DFT results

[vdW-DF2] Hf₂ZrNbS₈ [No. 156], +1.6% uniaxial strain parallel to [11̄00]: density of states within about 0.4 eV of the Fermi energy = 0.239 states/eV per atom
[DFT-LDA] Sb5GaP5As [Pmm2]: density of states within about 0.4 eV of the Fermi energy = 0.381 states/eV per atom
[OFR2] Pb7Si2C3 [P3m1]: density of states within about 0.4 eV of the Fermi energy = 0.398 states/eV per atom
[WC] Co₂Cu₃NiAl₆ [No. 6]: density of states within about 0.4 eV of the Fermi energy = 0.385 states/eV per atom
[HSE] Au₈Ag₃ [No. 12], +1.5% (001) biaxial strain (remark: doubtful: the k-mesh, or the interpolation on it, may be too coarse): density of states within about 0.4 eV of the Fermi energy = 0.222 states/eV per atom
[DFT-LDA] Pd₂CoNiSb₈ [No. 2], +1.5% (001) biaxial strain: density of states within about 0.4 eV of the Fermi energy = 0.492 states/eV per atom
[BEEF-vdW] Fe₃Si₄ [No. 12], ferromagnetically ordered: density of states within about 0.4 eV of the Fermi energy = 0.727 states/eV per atom, DOS spin polarization near E_F = -14.71 %, largest atomic spin magnetic moment = 1.349 μB
[r²SCAN] HfNbCS [No. 164]: density of states within about 0.4 eV of the Fermi energy = 0.312 states/eV per atom, energy per atom referenced to the P6̄m2 atomic arrangement = 2.372 meV per atom